1. magnesium metastannate (No. 11), same cell size and shape as MgGeO3: HSE06+D3 calculated Eg 3.27 eV [experiment: MgSnO3 (phase not stated): optical gap 3.38 eV (film, direct allowed, spray-deposited from 1:1 Mg:Sn solution, annealed at 500 C, Tauc plot)]
2. Zn2HgCa3Te6 (No. 156): DFT (r2SCAN) calculated minimum direct band gap 0.998 eV
3. Na2H6PtO6 (No. 147): MACE-MPA-0+D3(BJ) (machine-learned potential) highest Γ-point phonon frequency of the simulation cell 3258 1/cm
4. CrAu2O2 (No. 164), (0001) in-plane biaxial strain of +0.5%: r2SCAN+rVV10 (remark: doubtful) mean density of states in a window of roughly ±0.2 eV centred on EF 0.359 states/eV per atom
5. GaTiSb (No. 129): OFR2 mean density of states in a window of roughly ±0.2 eV centred on EF 0.839 states/eV per atom
6. Sc6Zn2O (No. 225): hybrid DFT (HSE06) Poisson's ratio (Hill) 0.217, longitudinal sound velocity vl (polycrystalline) 6.102 km/s, speed of sound (shear waves, polycrystal) 3.668 km/s, Debye temperature from elastic wave velocities 453.8 K
7. Al4CuRh (No. 156): hybrid DFT (HSE06) (remark: doubtful: it includes the strain energy of another functional's geometry) formation energy -0.18 eV atom⁻¹
8. SnZr2N (No. 166): DFT (r2SCAN) (remark: without LO-TO splitting) top zone-centre optical mode 512 1/cm
9. Al2AgCuNi4 (No. 65): HISS mean density of states in a window of roughly ±0.4 eV centred on EF 0.241 states/eV per atom, highest Γ-point phonon frequency of the simulation cell 321.7 1/cm, enthalpy of mixing ΔH_mix from the I4/mmm end members Ni2CuAl and Ni2AgAl 10.48 meV atom⁻¹
10. AgCuTi4Zr6 (No. 139): DFT (r2SCAN) formation energy 0.01 eV atom⁻¹
11. Ga3InAsSb3 (No. 156): DFT-PBEsol formation energy -0.10 eV atom⁻¹
12. Al2ScLa (No. 123): DFT-PBEsol volume per atom 22.5 Å3/atom
13. Ca3Sr2K (No. 123): PET-MAD-S 1.6 (machine-learned potential) isotropic shear modulus μ (Hill approximation) 6.99 GPa, aggregate Young's modulus Y (VRH) 17.21 GPa, elastic constant C11 24.61 GPa, elastic constant C12 -1.57 GPa, elastic constant C13 8.09 GPa, elastic constant C33 18.21 GPa
14. CrB-type YGe (Cmcm), +1.2% shear strain between [010] and [100]: WC mean density of states in a window of roughly ±0.2 eV centred on EF 0.514 states/eV per atom, avg. Fermi velocity vF 4.489 10⁵ m/s
15. InCu2LaO4 (No. 164), (0001) in-plane biaxial strain of -1.5%: HISS+SOC volume per atom 15.5 Å3/atom
16. Ru6Hf2C (No. 225): DFT-PBEsol room-temperature resistivity 20.4 μΩ-cm